oP10-chromium tetraboride, (101) surface, terminated by B over B and Cr by DFT (r2SCAN) → outer atoms move out from slab middle (B) -0.10 Å
wurtzite carborundum, (10-10) surface, terminated by SiC over SiC by DFT (r2SCAN) → empty surface states below conduction bottom 0.80 eV, tensile surface stress averaged over directions -2.1 N/m
YCu2O4 (C2/c), (11-1) surface, terminated by O over O and 3 Cu, from the bulk band edges by DFT (r2SCAN) → electron affinity 6.41 eV
Cs3AlO3 (P2_1/c), (100) surface, terminated by Cs over O, from the bulk band edges by hybrid DFT (HSE06) → ionization energy 3.23 eV
beta-gallium sesquiselenide, neutral gallium vacancy (V_Ga), site 4a at 0 0.09 0, Ga-rich by DFT (r2SCAN) → formation energy 3.28 eV
monoclinic zirconium(IV) oxide (P2_1/c), magnesium–tantalum defect pair (Mg_Zr–Ta_Zr) by hybrid DFT (HSE06) (remark: the host may rearrange around Mg_Zr–Ta_Zr(+1)) → metastable transition level above valence band (+1/0) 1.49 eV, metastable transition level below conduction band (+1/0) 3.72 eV
TiBi2 (Fddd), (010) surface, terminated by Bi over Ti2Bi2 by DFT (r2SCAN) → tensile surface stress averaged over directions 1.7 N/m
CuNiCr2O8 (C2/m), (100) surface, terminated by O over O and Cr by r2SCAN+U → computed gap at face 0.18 eV